Simulation summary

| Compound | Symmetry | Case | Theory | Remark | ³⁵Cl isotropic hyperfine coupling constant [MHz] | b(³⁵Cl) (with A∥ = a + 2b) [MHz] |
|---|---|---|---|---|---|---|
| 4H-SiC | P63mc | Cl on C's site next to a vacancy of Si, 4H polytype, charge 0, spin 1/2, on the hexagonal site of C and the quasi-cubic site of Si, about C1 symmetry, nucleus: Cl with 3 Si at 2.26 to 2.28 Å, part of the defect, 3.02 Å from the atom with the most spin | HSE06 | the isotropic part lacks core polarization; in a test radical the isotropic part was over 25% off the all-electron value | -4.64 | 0.78 |